Calculated properties

Calculations on K2CaC2O6 (R-3m) (-1.5% biaxial strain in the (0001) plane, other dimensions held) with LDA yield a directionally averaged hole effective mass (harmonic mean) of 1.917 m_e, a ΔE vs. the undeformed cell of 3.699 meV per atom and an average in-plane stress (σxx + σyy)/2 (tensile > 0) of -3.174 GPa.
With GGA-PBEsol, we obtain for Pb3Nb2O8 (C2) a directionally averaged hole effective mass (harmonic mean) of 1.157 m_e.
With GGA-PBE, we obtain for BiAlO3 (R3m) (-0.75% uniaxial strain along [11-20]) a directionally averaged hole effective mass (harmonic mean) of 1.417 m_e, a ΔE vs. the undeformed cell of 0.365 meV per atom and a uniaxial stress (tension positive) of -1.246 GPa.
With LDA, we obtain for PbCdS2 (R-3m) (on the lattice of PbCdSe2) a directionally averaged hole effective mass (harmonic mean) of 0.545 m_e.
Calculations on ordered Ge0.5Si0.5O2 (Cmmm) (on the lattice of SnSiO4) with RPBE+U yield a directionally averaged hole effective mass (harmonic mean) of 1.536 m_e.
With GGA-PBEsol, we obtain for ordered Hf0.25Ti0.75O2 (P2/m) a directionally averaged hole effective mass (harmonic mean) of 2.164 m_e.
With GGA-PBEsol, we obtain for In2O3 (R-3) (+1.8% shear strain between [0001] and [11-20]) (remark: doubtful) a directionally averaged hole effective mass (harmonic mean) of 1.855 m_e.
Calculations on InAlO3 (R3m) with r²SCAN (remark: doubtful) yield a directionally averaged hole effective mass (harmonic mean) of 1.549 m_e.
Calculations on SnZnO2 (Aem2) with rev-vdW-DF2 (remark: doubtful) yield a directionally averaged hole effective mass (harmonic mean) of 1.677 m_e.
With GGA-PBEsol, we obtain for Ba2TiSnO6 (P4/mmm) (-2.4% biaxial strain in the (100) plane) (remark: doubtful) a directionally averaged hole effective mass (harmonic mean) of 1.043 m_e.
Calculations on H2O (P4_2nm) (+3.6% uniaxial strain along [001]) with rev-vdW-DF2 yield a directionally averaged hole effective mass (harmonic mean) of 2.370 m_e, a ΔE vs. the undeformed cell of 0.414 meV per atom and a uniaxial stress (tension positive) of 0.775 GPa.
With GGA-PBEsol, we obtain for Pb7Bi4Se13 (C2/m) (+1% uniaxial strain along [100]) a directionally averaged hole effective mass (harmonic mean) of 1.533 m_e, a ΔE vs. the undeformed cell of 0.369 meV per atom and a uniaxial stress (tension positive) of 0.425 GPa.
With LDA, we obtain for ScInSnSiO7 (P1) a directionally averaged hole effective mass (harmonic mean) of 3.176 m_e.
With GGA-PBEsol, we obtain for ordered Si0.5Ge2.5N4 (Pm) (remark: doubtful) a directionally averaged hole effective mass (harmonic mean) of 8.609 m_e.
With revPBE, we obtain for ScAlO3 (R3c) a directionally averaged hole effective mass (harmonic mean) of 1.101 m_e.
Calculations on HgBr (I4/mmm) (-1.6% uniaxial strain along [100]) with r²SCAN yield a directionally averaged hole effective mass (harmonic mean) of 0.715 m_e.